When a substitutional Re impurity at the Hf site (Re(Hf)) in monoclinic hafnium oxide [P21/c, No. 14] (charge +3, atom: O with 1 Re at 1.84 Å and 2 Hf at 2.26 to 2.31 Å, 1.8 Å from the defect) is calculated with PBEsol ΔSCF on r²SCAN geometries (remark: such values missed their lab check), the core-level O 1s binding-energy shift (relative to the same site in the perfect crystal) is 1.79 eV and the core-level O 1s binding-energy shift (relative to the mean over O's sites in the perfect crystal) is 1.56 eV. When a C adatom sitting over a second-layer C, with a dangling bond and three Si back-bonds, near the SiO2 interface on polar 4H-SiC faces (0.5 Å into the amorphous SiO2 from interface 1, the Si face, (0001), of 4H-SiC against SiO2, total charge 0, reaction: C• + HF → C-F + H) is calculated with DFT-HSE06 (remark: one path at one site in one model; a route with other bond changes is lower; the released atom ends up bonded, not free; an end point may not be fully relaxed; the climb out of an intermediate well exceeds this barrier; more than one step, with one saddle converged; not checked against measurements), the reverse barrier is 1.99 eV. When Sn in the core of a Σ7 (0001) twist GB in hexagonal close-packed Ru (substituting for Ru, 2.26 solute atoms per nm²) is calculated with DFT-r2SCAN (remark: the solute changed the boundary's structure), the shortest Sn-Ru distance is 2.74 Å, the Bader charge of the Sn solute is 0.54 e and the expansion normal to the boundary, relative to the clean one is 0.11 Å. We ran harmonic transition-state theory on optB88-vdW//rev-vdW-DF2 on the reaction Hf(CpH)* → Hf* + CpH* on Hf/N-terminated HfN(100) (remark: the same calculation in rev-vdW-DF2 missed its lab check on barriers; DFT didn't follow the whole path) and found that its log10 of the forward rate constant in s⁻¹ (200 °C) is -10.7, its log10 of the forward rate constant in s⁻¹ (300 °C) is -6.8, its log10 of the forward rate constant in s⁻¹ (400 °C) is -4.0 and its log10 of the backward rate constant in s⁻¹ (300 °C, per site at unit coverages) is 1.3. When InGaZnO4 (R3m) doped with lanthanum to 7.7×10²⁰ atoms/cm³ (6.25% of the zinc sites) (crystal with Ga and Zn in separate layers, periodic array of neutral dopants, at the undoped r2SCAN lattice, no spin-orbit coupling) is calculated with LAK on r²SCAN geometries (remark: not checked against measurements), the Fermi level above the conduction band edge is 0.945 eV. When an O atom (bonded to 1 In and 2 Ga; 3.48 Å from the defect) at interstitial H (charge +1; as a hydroxyl; nearest metals In at 2.5 Å, In at 2.6 Å, In at 2.8 Å, In at 2.9 Å and Ga at 3.1 Å) in amorphous oxide with a metal composition of In:Ga:Zn = 2:3:1 is calculated with DFT-r2SCAN (remark: such values missed their lab check; a learned potential made the glass), the quadrupole coupling C_Q of ¹⁷O is 5.44 MHz and the field-gradient asymmetry η is 0.03. We ran one-shot HSE06 on r²SCAN+rVV10 orbitals and geometries on a free-standing (-111) film of 6 cation layers cut from monoclinic (P21/c) ZrO2 (bare, doped with 1 La for Zr and 1 F for O per 44 Å² cell, dopants in the middle layers) (remark: not checked against measurements; the k-mesh can miss a band edge) and found that its ionisation energy (face with the higher vacuum level) is 7.58 eV, its ionisation energy (face with the lower vacuum level) is 7.20 eV, its electron affinity (face with the higher vacuum level) is 2.84 eV, its electron affinity (face with the lower vacuum level) is 2.46 eV and its calculated band gap (counting any surface states) is 4.7 eV. We ran DFT-HSE06 on the Cl–Si complex (Cl(O)–Si(Al)) in α-alumina (charge +1, spin 1/2, about C1 symmetry, nucleus: O with 3 Al at 1.80 to 1.94 Å, 2.42 Å from the atom with the most spin) (remark: this charge is never the stable one) and found that its isotropic ¹⁷O hyperfine coupling a is -70.8 MHz, its axial ¹⁷O hyperfine coupling b (A∥ = a + 2b) is -11.0 MHz, its quadrupole coupling eQVzz/h of ¹⁷O is 2.39 MHz, its field-gradient asymmetry η is 0.76, its net spin on the atom (in its Voronoi cell) is 0.082 electrons and its net s spin on the atom (in its PAW sphere) is 0.008 electrons. We ran DFT-HSE06 on a substitutional Pd impurity at the Al site (Pd(Al)) in cubic ordered Ga0.75Al0.25P [P-43m, No. 215] (an ordered alloy) and found that its emission width at 300 K (electron capture at charge 0) is 0.26 eV. When the N–vacancy complex (N(C)–V(C)) in 4H-silicon carbide (on the hexagonal site of C and the quasi-cubic site of C, net spin 0 μB at charge +3 and 1 μB at charge +2, in a metastable form at charge +2) is calculated with DFT-HSE06 (remark: the pair isn't bound at some charges; such values missed their lab check), the emission width at 0 K (electron capture at charge +3) is 0.35 eV and the emission width at 0 K (hole capture at charge +2) is 0.42 eV. When an ordered monolayer of the carboxylic acid C19H38O2 (R-COOH → RCOO* + ½ H2, R = octadecyl) on bare Pt(111) surface (3.75 molecules per nm², 1 per cell) is calculated with BEEF-vdW on rev-vdW-DF2 geometries (remark: not checked against measurements), the reaction energy per molecule (from the uncoated surface and the gas, negative if favourable) is -1.00 eV and the work function of the uncoated surface is 5.93 eV. We ran r²SCAN on HSE06 geometries on the F–W complex (F(O)–W(Hf)) in ordered Hf0.5Zr0.5O2 [Pc, No. 7] (polar orthorhombic phase, Hf and Zr in alternate (001) planes, charge -1, spin 1, on the O site with 2 Hf and 1 Zr at a mean 2.11 Å, about C1 symmetry, nucleus: O with 1 W at 2.05 Å, 1 Hf at 2.11 Å and 2 Zr at 2.13 to 2.22 Å, 2.05 Å from the atom with the most spin) (remark: in a test radical the isotropic part was over 25% off the all-electron value) and found that its isotropic ¹⁷O hyperfine coupling a is -1.68 MHz and its axial ¹⁷O hyperfine coupling b (A∥ = a + 2b) is 2.53 MHz. When substitutional N replacing one Ti atom at a depth of 0.2 Å beneath the TiN(100) surface (N relaxes off the site) is calculated with rev-vdW-DF2 (remark: metastable, as the impurity lies over 1 eV lower away from the site), the distance from N to the nearest Ti is 2.15 Å. When the vacancy–vacancy complex (V(O)–V(O)) in rhombohedral perovskite lanthanum aluminate (charge +2, atom: Al with 4 O at 1.83 to 1.91 Å, 1.9 Å from the defect) is calculated with DFT-r2SCAN (remark: the vacancy's electrons may be shared out unevenly), the Bader charge of Al (ground state) is 1.48 e and the change in the Bader charge of Al (from the perfect crystal) is -1.04 e. When the band of the bend of OH bonded to Ga (the lower in wavenumber of 2 such; one mode per cell) at the reacting site before the step O-H* + HfCl4 → O-HfCl3* + HCl on OH-terminated amorphous InGaZnO4 (6.9 OH nm⁻²) (1.2 nm² cell) is calculated with DFT-PBEsol (remark: not checked against measurements; one small patch, and a learned potential made the glass), the infrared intensity (per cell, field normal to the surface) is 23 km/mol. We ran DFT-PBEsol on the band of the Si-O stretch of O bonded to Mo and Si (mixed with the symmetric Mo-O stretch of O bonded to Mo and Si; the higher in wavenumber of 2 such; one mode per cell) at the reacting site after the step O-H* + O-MoO2Cl* → (O)2MoO2* + HCl (earlier: MoO2Cl2 binds at O-H and loses Cl as HCl) on OH/H-terminated Si(100)-(2×1) (one of each per dimer, all OH on the same side of the dimer row) (1.2 nm² cell) (remark: the product may have lower forms) and found that its mean length of the stretching bonds is 1.698 Å. When an ordered monolayer of the carboxylic acid C7H6O2 (R-COOH → RCOO* + ½ H2, R = phenyl) on bare Re(0001) surface is calculated with BEEF-vdW on rev-vdW-DF2 geometries (remark: this kind of calculation missed its lab check; at one density or more, a ring has leant over, and binds through its carbons), the packing density with the lowest energy per molecule (out of 3.81, 4.36 and 5.08) is 5.08 molecules/nm². When aqueous [Mn(C2H5O7P2)(H2O)4]⁻ (octahedral, sextet, ligand bound by 2 phosphoryl O, protonated at alcohol O and phosphoryl O; ligand, in any protonation state: 1-hydroxyethane-1,1-diphosphonate) is calculated with ωB97M-V/SMD//B3LYP-D4 with no outer waters, the intrinsic atomic orbital charge on Mn is 1.44 e, the intrinsic atomic orbital charge on the 1-hydroxyethane-1,1-diphosphonate ligand is -2.55 e, the mean intrinsic atomic orbital charge per water ligand is 0.03 e, the intrinsic atomic orbital charge on the most positive H is 0.431 e and the spin population on Mn is 4.79. We ran ωB97X-D3(BJ) on the metathesis reaction GeH(CH2CH3)3 + Zn(C2H5)2 → Ge(CH2CH3)4 + ZnH(C2H5) in the gas phase and found that its Ge-H distance (reacting bond in the first reactant) is 1.55 Å, its Ge-H Mayer bond order (reacting bond in the first reactant) is 0.95, its Hirshfeld charge on the Ge in the first reactant is 0.34 e, its Zn-C distance (reacting bond in the second reactant) is 1.96 Å, its Zn-C Mayer bond order (reacting bond in the second reactant) is 0.97 and its Hirshfeld charge on the Zn in the second reactant is 0.48 e. We ran DFT-HSE06 on N at an O vacancy near the interface of SiO2 with Si-strained Si0.75Ge0.25(001) (0.3 Å into the Si0.75Ge0.25 from interface 1) (remark: one site in one model) and found that its net spin moment (charge state 0) is 1 μB, its length of the N atom's shortest bond, to Si (charge state 0) is 1.629 Å, its intrinsic atomic orbital (IAO) charge of the N atom (charge state 0) is -1.01 e and its largest Hirshfeld spin of one atom, on N (charge state 0) is 0.24 μB. We ran r²SCAN+rVV10 on a bilayer of H-MoSTe (Te-Mo-S from the bottom) on H-MoSTe (S-Mo-Te from the bottom) sliding from AbA BaB to AbA CbC stacking (sites lettered from the bottom, anions in capitals) (remark: not checked against measurements) and found that its lattice constant (fixed at the lone layer's) is 3.350 Å, its magnitude of the electrostatic potential step across a lone H-MoSTe layer on this lattice is 1.521 V, its interlayer binding energy (in AbA BaB stacking) is 22.79 meV/Å², its sliding barrier (out of AbA BaB stacking) is 41.10 meV per unit cell, its sliding barrier per area (out of AbA BaB stacking) is 4.230 meV/Å² and its sliding barrier (out of AbA CbC stacking) is 0.41 meV per unit cell. When a substitutional Cl impurity at the O site (Cl(O)) in cuprite (cuprous oxide) (net spin 1 μB at charge 0 and 0 μB at charge -1, in a metastable form at charge 0) is calculated with DD-r²SCAN + one-dimensional multiphonon theory with HSE06 coupling (remark: it has rearranged away from the named sites; one charge is never the lowest (negative U); from an extrapolated curve; other routes probably dominate; such values missed their lab check badly, and real capture can be far faster), the direct multiphonon capture cross-section at 300 K (hole capture at charge -1) is 3.9e-19 cm². When Nb on As's site in As2Se3 [C2/m] (on the 4i site with 6 Se neighbours at a mean 2.68 Å) is calculated with DFT-HSE06, the distance from the Nb atom to its nearest neighbour, Se (charge -1) is 2.44 Å, the displacement of the Nb atom from the lattice site (charge -1) is 0.24 Å, the distance from the Nb atom to its nearest neighbour, As (charge -2) is 2.57 Å and the displacement of the Nb atom from the lattice site (charge -2) is 0.64 Å. When the Mg–O complex (Mg(Si)–O(i)) in beta-silicon nitride (charge -1, spin 1/2, about Cs symmetry, nucleus: N with 2 Si at 1.64 to 1.66 Å and 1 Mg at 1.92 Å, 2.75 Å from the atom with the most spin, mean of 2 alike) is calculated with DFT-HSE06, the isotropic ¹⁴N hyperfine coupling a is 0.60 MHz, the axial ¹⁴N hyperfine coupling b (A∥ = a + 2b) is 1.10 MHz, the quadrupole coupling eQVzz/h of ¹⁴N is 1.54 MHz, the field-gradient asymmetry η is 0.18, the net spin on the atom (in its Voronoi cell) is 0.017 electrons and the net p spin on the atom (in its PAW sphere) is 0.012 electrons. We ran DFT-r2SCAN on C on N's site with added H near the interface of Si3N4 on the polar faces of GaN (6.0 Å into the GaN from interface 2, the N face, (000-1), of GaN against Si3N4) (remark: one site in one model; not checked against measurements) and found that its binding energy (positive if bound) relative to interstitial H 4.9 Å into the GaN (Fermi level at the VBM of GaN) is 0.45 eV, its binding energy (positive if bound) relative to interstitial H 4.9 Å into the GaN (Fermi level at mid-gap of GaN) is 0.45 eV and its binding energy (positive if bound) relative to interstitial H 4.9 Å into the GaN (Fermi level at the CBM of GaN) is 0.45 eV. We ran RPBE on r²SCAN geometries on vacancy-assisted Ir migration in orthorhombic zirconium disilicide [Cmcm, No. 63] (on Zr's site, paired with a vacancy of Zr, axes c < a < b) (remark: not checked against measurements) and found that its solute-vacancy binding energy (positive if they attract) is 0.22 eV. We ran DFT-r2SCAN on ZrO2:Tm (6.25 cat%) in the monoclinic P21/c phase with compensating V_O on 1.56% of sites (stress-free, one quasi-random Zr30Tm2O63 cell) (remark: not checked against measurements) and found that its shortest edge of the pseudocubic cell is 5.171 Å, its middle edge of the pseudocubic cell is 5.237 Å and its longest edge of the pseudocubic cell is 5.340 Å. We ran DFT-HSE06 on the Fe–Mg complex (Fe(Ga)–Mg(Ga)) in α-gallium nitride (charge -1, spin 5/2, about Cs symmetry, nucleus: Mg with 4 N at 2.03 to 2.05 Å, part of the defect, 3.16 Å from the atom with the most spin) (remark: the sign means little, as η is near 1) and found that its quadrupole coupling eQVzz/h of ²⁵Mg is -1.37 MHz and its field-gradient asymmetry η is 1. When an In atom (neighbours O at 2.05, 2.13, 2.22, 2.23, 2.28 and 2.44 Å; nearest metal In at 3.20 Å; 2.62 Å from the defect) at interstitial H (charge +1; as a hydroxyl; nearest metals Zn at 2.4 Å, In at 2.5 Å, Zn at 2.5 Å, In at 2.6 Å and Zn at 3.0 Å) in amorphous indium-zinc oxide (1:3 In:Zn) is calculated with r²SCAN ΔSCF (remark: not checked against measurements; a learned potential made the glass; without the cell's charged background, about 0.2 eV higher per unit of positive charge), the core-level In 3d binding-energy shift (relative to its element's mean in the defect-free film) is 0.36 eV. We ran r²SCAN on HSE06 geometries on Sn on C's site next to a vacancy of C in C [Fd-3m] (charge +1, spin 1/2, about C2h symmetry, nucleus: C with 3 C at 1.51 Å and 1 Sn at 2.09 Å, with the most spin, mean of 2 alike) (remark: in a test radical the isotropic part was over 25% off the all-electron value) and found that its isotropic ¹³C hyperfine coupling a is 79.2 MHz and its axial ¹³C hyperfine coupling b (A∥ = a + 2b) is 27.6 MHz. When a substitutional H impurity at the Te site (H(Te)) in α-bismuth telluride (on the 6c site with 3 Bi + 2 Te neighbours at a mean 3.36 Å) is calculated with r²SCAN+rVV10 with HSE06 band edges (remark: a charge may not be stable; this method missed its lab check), the highest stable charge is 1 e and the lowest stable charge is -3 e. We ran r²SCAN+rVV10 on the ligand transfer O* + BF3 → O-BF2* + F*, which hands F to a top Mg atom (originally bonded to 5 O) on bare MgO(100) surface (1.41 nm² cell) (remark: not checked against measurements) and found that its adsorption energy before reaction (negative if bound) is -2.31 eV and its reaction energy (from the separated reactants to the product) is -0.04 eV.